Calculated properties

According to RPBE, the fcc Ag(111) / fcc Rh(111) interface (listed from the bottom up, matched at 13:16 surface cells, strained by up to 1.4%, each crystal's close-packed rows turned from the last one's by 14°) (remark: the same calculation in r2SCAN missed its lab check; an idealized interface) has an adhesion work of Rh atop Ag of 1.64 J/m².
According to HSE06 on r²SCAN geometries, a Zn atom (bonded to 5 O; 3.00 Å from the defect) at an O vacancy holding one H (charge -1; as H on metal; the missing O was bonded to 1 In and 3 Zn; nearest metals In at 1.4 Å, Zn at 2.2 Å, Zn at 2.4 Å, Zn at 3.0 Å and In at 3.2 Å) in am-InGaZnO₄ (remark: such values missed their lab check; a learned potential made the glass; metals trap two of the electrons, and in HSE06 such forms are almost never as stable as charge +1; includes a lasting rearrangement of the glass) has a nuclear quadrupole coupling constant C_Q of ⁶⁷Zn of 35.9 MHz.
According to optB88-vdW//rev-vdW-DF2, the reaction Ti(N(CH3)2)(Cp)* → Ti(Cp)* + N(CH3)2* on Al-terminated Al3Ti(110) (remark: the same calculation in rev-vdW-DF2 missed its lab check; the program warned about an electronic state) has a forward activation barrier from the adsorbed reactant of 0.88 eV.
At the ωB97X-D3(BJ) level, the gas-phase reaction Al(CH3)3 + Si(NH2)(OSiH3)3 → Al(NHSi(OSiH3)3)(CH3)2 + CH4 (second reactant: a molecular model of an amino group on oxide; surface modeled: silicon oxynitride) shows a d(Al-C) for the reacting bond of reactant 1 of 1.96 angstrom, an Al–C Mayer bond order in the first reactant (reacting bond) of 1.05, a Hirshfeld stockholder charge of the first reactant's aluminum atom of 0.59 e, a second reactant's reacting H–N bond length of 1.01 angstrom and a Mayer bond order of the reacting H-N bond in the second reactant of 0.93.
At the r²SCAN+rVV10 level, originally adsorbate-free bixbyite In₂O₃(111) following oxygen-to-fluorine exchange (5.1 O removed per nm², 2 F added per O removed) (1.78 nm² cell) (remark: a rebuilt layer, which a real surface needn't reach; from a provisional projection) shows an average ICOHP of the F-In bonds for added F coordinated to 2 In of -3.34 eV and a mean ICOBI per F–In bond, added F with 2 In neighbours of 0.33.
According to HISS, vacant O site near the boundary between non-crystalline HfO₂ and non-crystalline InGaZn₄O₇ (0.9 Å into the amorphous InGaZn4O7 from interface 2) (remark: one site in one model; shallow levels aren't counted; a nearby site is lower; a lower state of another sort isn't counted; a lower structure may be missing) has a stable charge state at the VBM of amorphous InGaZn₄O₇ of 2 e and a stable defect charge for the Fermi level at the bottom of the conduction band of amorphous InGaZn₄O₇ of 0.00 e.
According to LAK + a wind-force scattering model, the vacancy-mediated Si self-diffusion jump in PtSi (space group Pnma) (3.41 Å jump with fractional vector -0.5, 0, 0.33) (remark: the same calculation in r2SCAN missed its lab check; the crystal distorts easily, so it may depend on the cell; its sign is often wrong in transition metals) has a wind effective valence times resistivity, K, with the current parallel to the atomic jump (negative sign for a wind force along the electron flow) of -48 μΩ·cm.
At the a collision-limit estimate on PBE0-D3(BJ) level, the gas-phase reaction MoCl4(NMe2) → MoCl4 + NMe2 (remark: not checked against measurements) shows an upper-limit estimate of log10(k∞ / s⁻¹) at T = 200 °C of 0.3, an upper-limit estimate of log10(k∞ / s⁻¹) at T = 300 °C of 3.4 and an upper-limit estimate of log10(k∞ / s⁻¹) at T = 400 °C of 5.6.
According to transition-state theory on rev-vdW-DF2//r²SCAN+rVV10, MoO2Cl2 adsorbed on a full inhibitor layer of acetic acid (bound by AcOH + OH* → C2H3O2* + H2O; 3.9 per nm²) on amorphous Ta2O5 with 4.7 OH per nm² (1.27 nm² cell) (remark: not checked against measurements; one patch of a glass that a learned potential made; the slab has a lower form; with estimated vibrations) has a molecular desorption activation energy from the local Arrhenius slope at 400 °C of 1.03 eV, a log10 of the rate coefficient for molecular desorption in s⁻¹ at 250 °C of 8.9, a log10 of the rate coefficient for molecular desorption in s⁻¹ at 400 °C of 11.1 and a log10 of the rate coefficient for molecular desorption in s⁻¹ at 550 °C of 12.5.
According to HSE06 on r²SCAN geometries, the Si PKA in Si (space group Fd3̄m) (bonded to 4 Si, 144-atom cell at 0 K, kicked along [1 -0.62 0.12], 43° from pointing at a bonded neighbour, on a line that passes 1.0 Å from the Si atom 3.7 Å ahead, one trajectory after a recoil of 17.2 eV) (remark: not checked against measurements) has a maximum potential energy along the trajectory relative to the perfect crystal of 15.37 eV.
At the HSE06 on r²SCAN geometries level, an O atom (bonded to 2 In and 1 Zn; to 2 In and 2 Zn without the defect; 3.11 Å from the defect) at an O vacancy (charge +2; the missing O was bonded to 3 In and 1 Zn; nearest metals Zn at 1.9 Å, In at 2.3 Å, In at 2.4 Å, In at 2.6 Å and In at 3.4 Å) in amorphous In-Ga-Zn oxide (In:Ga:Zn = 3:1:2) (remark: such values missed their lab check; a learned potential made the glass; includes a lasting rearrangement of the glass) shows a ¹⁷O NMR quadrupolar coupling parameter C_Q of 5.35 MHz.
At the PBEsol with spin–orbit coupling + Boltzmann transport level, Hf₂Si(101)-Hf (CuAl₂ prototype), flat clean surface (cut with its top layer 0.38 Å above the next (Si) layer, primitive surface cell) (remark: the same calculation in r2SCAN missed its lab check on pure metals) shows a diffusivity of surface scattering, 1 - p (0 if perfectly specular) of 0.632, a thickness-normalized surface resistivity contribution, Δρ·t per surface, thick film, current-direction average of 36.72 μΩ cm nm, an excess resistivity × film thickness per surface, thick-film limit, for current flow along [010] of 26.40 μΩ cm nm, an excess resistivity × film thickness per surface, thick-film limit, for current flow along [101̄] of 47.26 μΩ cm nm, a fraction of drift momentum lost in electron scattering, 1 - p, before relaxation (0 if specular) of 0.642 and a fully diffuse value of one surface's contribution to (ρ − ρ0)d in a thick film of 58.05 μΩ cm nm.
At the DD-r²SCAN level, a hydrogen–hydrogen defect pair (Hᵢ–Hᵢ) in HfSiO₄ (space group I4₁/amd) (in its lowest form at each charge) (remark: not checked against measurements) shows a lowest eigenvalue of the elastic dipole tensor in charge state 0 (positive for lattice expansion) of 1.1 eV, a P2 (q = 0), elastic dipole tensor eigenvalue with P1 ≤ P2 ≤ P3 (positive for expansion) of 3.6 eV and an elastic dipole tensor, max. principal value (q = 0, > 0 for expansion) of 9.2 eV.
At the binary-encounter-Bethe (BEB) theory on Hartree-Fock orbitals with an ωB97M-V threshold level, gaseous Hf(OtBu)4 (name: tetrakis(tert-butoxo)hafnium) (remark: not checked against measurements; Hartree-Fock's electronic state may differ from DFT's) shows a total ionization cross section at an incident electron energy of 10 eV of 0.253 Å², a total ionization cross section at an incident electron energy of 12 eV of 1.05 Å², a total ionization cross section at an incident electron energy of 15 eV of 4.33 Å², a total ionization cross section at an incident electron energy of 20 eV of 15.1 Å², a total ionization cross section at an incident electron energy of 30 eV of 32.0 Å² and a total ionization cross section at an incident electron energy of 50 eV of 47.0 Å².
At the r2SCAN level, interstitial H (charge -1) in amorphous 5:1:6 indium-gallium-zinc oxide (remark: not checked against measurements; a learned potential made the glass; without the cell's charged background, about 0.2 eV higher per unit of positive charge; with the core hole its sign may differ; some sites include a lasting rearrangement of the glass; most sites probably have a lower form) shows an average over 16 defect sites of the mean initial-state O 1s core-level binding-energy shift of O atoms within 4 Å of the defect, relative to the same atoms without the defect of -0.10 eV, an initial-state O 1s core-electron binding energy shift (ΔCEBE) from the same atoms in the defect-free host, averaged over O within 4 Å of the defect, minimum of 16 sites sampled of -0.37 eV and a highest of 16 per-site averages of the initial-state O 1s XPS binding energy shift for oxygen within 4 Å of the defect, with respect to the same atoms in its absence of 0.15 eV.
According to rev-vdW-DF2//r²SCAN+rVV10, the reaction GeH2(g) + Cl* → GeH2Cl* (insertion in a surface bond) at a surface Ge atom on Cl-covered Ge(001)-2×1 (2.56 nm² cell) (remark: not checked against measurements) has an adsorption energy of the reactant before it reacts (negative values mean binding) of -1.30 eV and an energy of the product relative to the separated reactants of -2.05 eV.
According to r2SCAN, an O atom (bonded to 2 Ga and 1 Zn; 3.61 Å from the defect) at interstitial H (charge -1; as a hydroxyl; nearest metals Zn at 2.4 Å, Zn at 2.5 Å, Zn at 2.6 Å, Zn at 2.8 Å and Ga at 2.8 Å) in amorphous oxide of Ga and Zn in the atomic ratio 2:1 (remark: such values missed their lab check; a learned potential made the glass; metals trap two of the electrons, and in HSE06 such forms are almost never as stable as charge +1; includes a lasting rearrangement of the glass) has a ¹⁷O NMR quadrupolar coupling parameter C_Q of 4.19 MHz and an EFG asymmetry parameter η of 0.42.
At the PBE0-D3(BJ)//ωB97X-D3(BJ) level, the gas-phase dissociation YCl3(NHMe2) → YCl2(NHMe2) + Cl (remark: not checked against measurements) shows a bond strength (BDE, 0 K) of 5.65 eV.
At the r²SCAN+rVV10 level, the etch step (*O)2SiF2 + NH3(g) → (*O)SiF2(NH2) + *OH (NH3 breaking the Si-O back bond; once the site has reacted with 1 HF) on noncrystalline SiO₂ surface with 4.1 OH per 100 Å² (at the Si that starts bonded to F at 1.57, F at 1.58, O at 1.59 and O at 1.61 Å, whose 1.59 Å bond breaks, 1.45 nm² cell) (remark: one patch of a glass that a learned potential made; one site of one small amorphous model; the surface is metastable, as it has a lower form) shows an E_HOMO − E_vac of the slab before reaction of -8.03 eV and a vacuum-referenced lowest unoccupied eigenvalue of the slab prior to the step of -1.70 eV.
At the r²SCAN with spin–orbit coupling + Boltzmann transport with a constant mean free path level, LuCuAs₂ (space group P4/nmm) (r2SCAN structure) (remark: the same calculation in r2SCAN missed its lab check; the mean Hall coefficient's sign depends on the scattering that is assumed; so anisotropic that a polycrystal's value can lie far from the mean) shows an ordinary Hall coefficient for B ∥ a and ωcτ ≪ 1 at 295 K (RH < 0 for electrons) of -1.17 ×10⁻¹⁰ m³/C, an initial slope dρ_H/dB of the ordinary Hall resistivity at 295 K for B ∥ c (negative if electron-like) of 2.26 ×10⁻¹⁰ m³/C and an ordinary RH at 295 K (low-field limit, directional average, negative if electron-like) of -0.027 ×10⁻¹⁰ m³/C.
According to HSE06, ZrO₂ (polar orthorhombic, Pca2_1) co-doped with Y on 3.12% and Sc on 3.12% of cation sites, with charge-compensating vacancies on 1.56% of the O sublattice (stress-free, one quasi-random Zr30YScO63 cell) has a ⟨ε^S⟩, static relative permittivity of 24.5, an εa at fixed strain (static, long axis) of 20.7, a clamped static relative permittivity along b of 26.0 and a static dielectric constant parallel to the polarization axis c at constant strain of 26.9.
According to RPBE//r²SCAN+rVV10, the reaction NH3(g) → N(surface) + 3/2 H2(g) on N-covered Mo(100) at a coverage of 1.3 N atoms/nm², starting from the clean surface (0.79 nm² cell) (remark: r2SCAN+rVV10 missed its lab check; r2SCAN+rVV10's magnetism here may be an artefact) has an average reaction energy from zero to this coverage of -1.10 eV.
According to PBE0-D3(BJ)//ωB97X-D3(BJ), gaseous MoO(OEt)⁻ (triplet, anion of: ethoxooxomolybdenum) has an electronic energy difference E(quintet) − E(triplet) of 0.23 eV.
According to r²SCAN+rVV10, (0001)-oriented wurtzite-type Al₀.₇₅Sc₀.₂₅N between Zr-terminated ZrB₂(0001) electrodes at zero bias (8 cation planes thick, ordered alloy with zigzag chains of the rarer cation, AlB2-type ZrB2 strained to fit the film, abrupt single-domain model, planes counted from the interface that the polarization points away from) (remark: not checked against measurements) has a layer-averaged cation Bader charge (cation layer 7) of 2.26 e and a layer-averaged cation Bader charge (cation layer 8) of 1.46 e.
According to PBE0-D3(BJ)/SMD//B3LYP-D4, the aqueous reaction HCl + Si(OH)2(OSiH3)2 → SiH3(OH) + SiCl(OH)2(OSiH3) (undissociated molecules at 1 mol/L in pure water, no explicit solvent) (remark: checked against only a few measurements) has a free energy of reaction ΔGr (T = 25 °C) of 13.5 kJ/mol.
According to harmonic transition-state theory on optB88-vdW//rev-vdW-DF2, the step in which adsorbed Al(CH₃)₂Cl and adsorbed ScCl₃ react to give adsorbed Al(CH₃)₂Cl₂ and adsorbed ScCl₂ on Al/Sc-terminated Al₃Sc(111) (remark: the same calculation in rev-vdW-DF2 missed its lab check on barriers; only an estimate, as no saddle converged) has a log10 of the forward rate constant in s⁻¹ at 200 °C, per site at unit coverages of 1.4, a log10 of the forward rate constant in s⁻¹ at 300 °C, per site at unit coverages of 3.4, a log10 of the forward rate constant in s⁻¹ at 400 °C, per site at unit coverages of 4.7 and a base-10 logarithm of the per-site reverse rate constant in s⁻¹ at 300 °C and unit coverages of 11.6.
According to r²SCAN+rVV10, Ga-substituted polar orthorhombic Hf₀.₅Zr₀.₅O₂ with Ga on 12.5% of cation sites and 3.12% of the O sites vacant to compensate it ((111) film at +2% biaxial strain, one quasi-random Hf14Zr14Ga4O62 cell) (remark: the polar phase is strongly distorted) has a Bader charge of Ga (average) of 2.00 e, a Bader charge of Hf (average) of 2.72 e, a Bader charge of Zr (average) of 2.68 e and a Bader charge of O (average) of -1.35 e.
At the rev-vdW-DF2//r²SCAN+rVV10 level, the reaction [I]* + Hf(NMe2)4 → NMe2* + [I]Hf(NMe2)3 (Hf(NMe2)4 = tetrakis(dimethylamido)hafnium) at a full inhibitor layer of iodoethane (bound by EtI → C2H5* + I*; 2.7 per nm²) on bare Cu(111) (1.48 nm² cell) (remark: not checked against measurements; from a constrained structure, not a true saddle) shows a TS energy relative to separated reactants of 0.92 eV and an activation energy Ea referenced to the adsorbed state of 1.55 eV.
At the HSE06 ΔSCF on r²SCAN geometries level, a random atom in amorphous oxide of In and Zn in the atomic ratio 5:1 (defect-free) (remark: not checked against measurements; a learned potential made the glass) shows a highest O 1s core-level shift among 16 sites, relative to the mean O 1s binding energy of the defect-free film of 0.56 eV, a 1-sigma scatter of the oxygen 1s core-electron binding energy shift (ΔCEBE) across 16 sites of 0.37 eV, an O 1s core-level shift (CLS) averaged over the 6 sites with 3 In as bonded neighbours and referenced to the mean O binding energy in the defect-free film of -0.13 eV, a mean O 1s binding-energy shift of the 4 sites coordinated by 3 In and 1 Zn, referenced to the mean for O in the defect-free film of 0.06 eV, an O 1s core-level shift (CLS) averaged over the 5 sites with 4 In as bonded neighbours and referenced to the mean O binding energy in the defect-free film of 0.38 eV and a Zn 2p ⟨ΔEb⟩ over 4 sites (zero at the mean Zn binding energy of the film without defects) of 0.01 eV.
According to HSE06, Li₅Tl₂ (space group R3̄m) (r2SCAN structure) has an average Fermi velocity of 9.46 ×10⁵ m/s.
According to transition-state theory on r²SCAN+rVV10, the reaction O-H* + MoOCl4 → O-MoOCl3* + HCl at a full inhibitor layer of acetic acid (bound by AcOH + OH* → C2H3O2* + H2O; 5.4 per nm²) on amorphous Al2O3 with 7.2 OH per nm² (1.11 nm² cell, gas at 10 Pa) (remark: not checked against measurements; one patch of a glass that a learned potential made; the reference layer relaxed to a lower form; the slab has a lower form; with estimated vibrations) has an Arrhenius activation energy of the reaction from the adsorbed state at 400 °C of 3.02 eV, a log10(ν / s⁻¹) of the reaction out of the adsorbed state at 400 °C of 13.2, a log10 of the forward rate constant from the adsorbed state (s⁻¹) at 400 °C of -9.4, a log10(k_rev/s⁻¹) at 400 °C of 1.9, an activation energy from the local Arrhenius slope for gaseous product desorption at 400 °C of 0.24 eV and a log10 of the prefactor of desorption of the gaseous product in s⁻¹ at 400 °C of 14.2.
At the r²SCAN+rVV10 level, an F atom (in F5W; bonded to W, and to Ru of the surface; F-W 1.97 Å, F-surface Ru 2.21 Å; one of 2 alike) of the adsorbed product of the step WF6 → WF5* + F* on bare Ru(0001) (coverage 0.99 per nm²) (remark: the product may have lower forms) shows a height h above the top non-H atom of the adsorbate-free slab of 2.2 angstrom.